Compound & Case & Functional & Remark & Result \\
\hline
As replacing In near the interface of HfO$_{2}$ on In-terminated InAs(001) & in InAs, 0.9 Å from HfO$_{2}$/InAs interface 2, lower cation-terminated InAs(001) face, site coordinated by 2 As and 2 O & r2SCAN meta-GGA & one site in one model; one charge is only metastable; the same calculation in HSE06 missed its lab check & thermodynamic charge transition level ε(+2/+1) referenced to the InAs valence band maximum 0.54 eV; thermodynamic charge transition level ε(+2/0) referenced to the InAs valence band maximum 0.37 eV; thermodynamic charge transition level ε(+1/0) referenced to the InAs valence band maximum 0.20 eV \\
F-decorated As vacancy near the Al$_{2}$O$_{3}$ interface on the In-terminated InAs(001) surface & 2.0 Å inside InAs from interface 1, the cation-terminated top InAs (001) surface capped by Al$_{2}$O$_{3}$ & TASK & one site in one model; includes a wider rearrangement of the stack; its depth differs with its charge; the same calculation in HSE06 missed its lab check & thermodynamic charge transition level ε(+2/0) referenced to the InAs valence band maximum 0.40 eV \\